DFT results

FeAl(BO3)2 (space group R-3) by r²SCAN+U → shear modulus 124 GPa, Young's modulus 312 GPa
BeGeP2 (space group Pna21) by r²SCAN → energy of formation -0.33 eV/atom
MnZrF6·5H2O (space group C2) by r²SCAN+U+rVV10 → net moment 0.00 μB/atom
Zr3SnO8 (space group Pmmm) by HSE → net moment 0.00 μB/atom